[HISS] O on C's site with added H near the interface of nitrided SiO2 on the polar faces of 4H-SiC, 6.8 Å into the 4H-SiC from interface 1, the Si face, (0001), of 4H-SiC against nitrided SiO2 (remark: one site in one model; the passivant doesn't stay bonded at the defect; the same calculation in HSE06 missed its lab check): thermodynamic charge-state transition energy (+3/+1) measured from the valence band top of 4H-SiC = 0.59 eV, thermodynamic charge-state transition energy (+1/0) measured from the valence band top of 4H-SiC = 3.23 eV, thermodynamic charge-state transition energy (0/-1) measured from the valence band top of 4H-SiC = 3.48 eV